DFT results

crystal	case	method	remark	total energy referenced to the polar state [meV per 5-atom cell]
α-In₂Se₃-type monolayer AlGaTe₃ (Te-Al-Te-Ga-Te, bottom to top)	the polar form is the one with its fourfold metal below, in a form with one fourfold metal, as in the reversed form, but sheared, on its own relaxed lattice	LDA	not checked against measurements; rough, as the gap is nearly or fully closed; the gap closes away from the polar form, so it's sensitive to the k-mesh; the polar form is unstable	-257.09